{"formula": "dissociative attachment process e + MoSCl → S⁻ + MoCl in the gas phase", "xc": "PBE0-D3(BJ)//ωB97X-D3(BJ)", "remark": "not checked against measurements", "thermodynamic threshold (T = 0 K) [eV]": 2.24}
{"formula": "dissociative attachment process e + CClBr₃ → Cl⁻ + CBr₃ in the gas phase", "xc": "B2GP-PLYP-D3(BJ)//ωB97X-D3(BJ)", "remark": "not checked against measurements", "thermodynamic threshold (T = 0 K) [eV]": -0.67}